Calculated properties

Task: estimate the DFT-r2SCAN result for CrNiSi2 [R3].
Answer: largest site-resolved magnetic moment 1.48 Bohr magnetons, saturation magnetic polarisation J_s 0.00 T, magnitude of the spin polarization at the Fermi level 0.00 % and energy of the lowest non-ferromagnetic order relative to the ferromagnetic state -14 meV per magnetic atom

Q: What does r²SCAN+rVV10 give for Co2IrBi [P21/m]?
A: The E_f is 0.3 eV per atom.

Q: What does r²SCAN+rVV10 give for Zr2S5 [P21/m]?
A: The ρ_calc is 3.95 g/cm³, the formation energy with respect to competing phases is 8 meV atom⁻¹ and the cohesive energy is 5.49 eV per atom.
In experiments on Zr2S5 (phase not stated), the density is 4.1 g/cm³.

Q: What does DFT-r2SCAN give for CaMn3Cu2 [P6/mmm]?
A: The ρ_calc is 5.33 g/cm³, the formation energy with respect to competing phases is 129 meV atom⁻¹, the cohesive energy is 3.24 eV per atom and the N(E_F) is 0.63 per eV per atom.

Q: What does DFT-HSE06 give for Y2ZnRuO6 [P21/c]?
A: The calculated lowest direct bandgap is 2.04 eV and the ρ_calc is 6.39 g/cm³.

Task: estimate the r²SCAN+rVV10 result for a Bi2B6O9(001) slab [C2].
Answer: specific surface energy 0.1 J/m^2

Task: estimate the DFT-r2SCAN result for CoNb8N9 [P-6m2].
Answer: ρ_calc 7.60 g/cm³, cohesive energy 6.70 eV per atom and N(E_F) 0.178 per eV per atom

Q: What does DFT-r2SCAN give for a Ta5CN4(20-25) slab [P-6m2]?
A: The specific surface energy is 3.0 J/m^2.

Task: estimate the DFT-r2SCAN result for Ca3ScAlSb4 [P-43n].
Answer: E_f -1.0 eV per atom

Task: estimate the r²SCAN+rVV10 result for ZnScInSe4 [C2/c].
Answer: ρ_calc 4.98 g/cm³, formation energy with respect to competing phases 14 meV atom⁻¹ and cohesive energy 3.94 eV per atom

Task: estimate the DFT-r2SCAN result for Ti3Nb2Sb [Amm2].
Answer: ρ_calc 6.83 g/cm³, formation energy with respect to competing phases 308 meV atom⁻¹ and cohesive energy 4.90 eV per atom

Q: What does r²SCAN+rVV10 give for Ti2SnO6 [P21/c]?
A: The calculated bandgap is 3.0 eV.

Task: estimate the DFT-HSE06 result for Rh(NO3)3 [R-3c].
Answer: cell volume per atom 15 Å³/atom

Task: estimate the r²SCAN+rVV10 result for Bi (bismuth) [P-3m1].
Answer: ρ_calc 9.09 g/cm³, formation energy with respect to competing phases 60 meV atom⁻¹, cohesive energy 2.46 eV per atom and N(E_F) 0.19 per eV per atom
As measured, Bi (native bismuth, R-3m) has a density of 9.8 g/cm³. As measured, Bi (trigonal, R-3m) has a cohesive energy of 2.17 eV per atom.

Q: What does the RPA on two polymorphs give for AlF3 (aluminum fluoride) [Cmcm]?
A: The RPA correction to the energy relative to the starting structure is 0.0 meV atom⁻¹, the ΔE_RPA relative to the initial structure is 0.0 meV atom⁻¹ and the decrease in energy relative to the starting polymorph on applying the RPA is 0.0 meV atom⁻¹.

Task: estimate the B3LYP result for In4W8O27 [Cmm2].
Answer: net spin moment 0.0 Bohr magnetons per atom